## In₂SeS [P-6m2, No. 187]
PBE+D4 results
hole conductivity effective mass (directional harmonic mean): 0.159 m₀

## BeLa₂Sb₂Te [P-6m2, No. 187]
r2SCAN+rVV10 results
hole conductivity effective mass (directional harmonic mean): 0.457 m₀

## ReO3-type WO₃, -0.5% biaxial strain in the (001) plane
PBE results
remark: doubtful
hole conductivity effective mass (directional harmonic mean): 1.738 m₀

## Mg₃ZnO₄ [P3m1, No. 156]
PBE results
hole conductivity effective mass (directional harmonic mean): 0.995 m₀

## Sr₂HfZrO₆ [C2/m, No. 12]
optB88-vdW results
remark: doubtful
hole conductivity effective mass (directional harmonic mean): 2.286 m₀

## Li₆Se₂ClI [P4/mmm, No. 123]
PBE results
hole conductivity effective mass (directional harmonic mean): 0.940 m₀

## Sr₂HfSnO₆ [C2/m, No. 12], at 4 GPa
PBE results
remark: doubtful
hole conductivity effective mass (directional harmonic mean): 2.103 m₀

## Mg2GeSiO6 [R3]
LDA results
hole conductivity effective mass (directional harmonic mean): 2.073 m₀

## cubic CaSnO₃
RPBE results
remark: doubtful
hole conductivity effective mass (directional harmonic mean): 1.103 m₀

## ZnCdGaAl₃O₈ [R3m, No. 160]
AM05 results
hole conductivity effective mass (directional harmonic mean): 0.979 m₀

## NaBiO2 [R-3m], +4.5% biaxial strain in the (10-10) plane, other dimensions held
PBE results
hole conductivity effective mass (directional harmonic mean): 2.207 m₀
strain energy per atom: 26.43 meV per atom
avg. in-plane stress (+ = tension): 5.729 GPa

## SnGeSeTe [Pmn2₁, No. 31], +1.5% uniaxial strain along [100]
rev-vdW-DF2 results
hole conductivity effective mass (directional harmonic mean): 0.176 m₀
strain energy per atom: 0.850 meV per atom
uniaxial stress σ (positive in tension): 0.670 GPa

## defect chalcopyrite HgIn₂Se₄
PBEsol results
hole conductivity effective mass (directional harmonic mean): 0.156 m₀

## CdZnPbGeO₆ [R3, No. 146]
PBEsol results
remark: doubtful
hole conductivity effective mass (directional harmonic mean): 2.523 m₀

## LaLuAl₂O₆ [I-42m, No. 121]
r2SCAN results
hole conductivity effective mass (directional harmonic mean): 1.136 m₀

## beta-Si₃N₄, +0.75% biaxial strain in the (0001) plane
GFN1-xTB (tight binding) results
hole conductivity effective mass (directional harmonic mean): 1.743 m₀
strain energy per atom: 1.610 meV per atom
avg. in-plane stress (+ = tension): 3.023 GPa

## Sb₂S₃, nanosheet
PBE+D4 results
hole conductivity effective mass (directional harmonic mean): 2.794 m₀

## AgZn₂GaS₄ [Pmn2₁, No. 31], on the lattice of AgCd2GaS4
PBEsol results
hole conductivity effective mass (directional harmonic mean): 0.393 m₀

## Zn₂GeSiN₄ [P2₁, No. 4], +2.25% shear strain between [001] and [010]
r2SCAN results
remark: doubtful
hole conductivity effective mass (directional harmonic mean): 0.811 m₀

## YLuO₃ [R32, No. 155]
SCAN results
remark: doubtful
hole conductivity effective mass (directional harmonic mean): 2.007 m₀

## In₆Se₅S, nanosheet
GLLB-SC results
hole conductivity effective mass (directional harmonic mean): 4.276 m₀

## Ge₅Si₉ [Cm, No. 8], +2.4% shear strain between [001] and [010]
PBE results
hole conductivity effective mass (directional harmonic mean): 0.171 m₀
strain energy per atom: 2.461 meV per atom
τ: 1.551 GPa

## SbTaCl₈ [Cmmm, No. 65], at 2 GPa
optB88-vdW results
hole conductivity effective mass (directional harmonic mean): 1.163 m₀

## Cd2SSe [P3m1], +1.6% biaxial strain in the (10-10) plane
LDA results
remark: doubtful: the gap is so narrow that the bands may be inverted
hole conductivity effective mass (directional harmonic mean): 0.146 m₀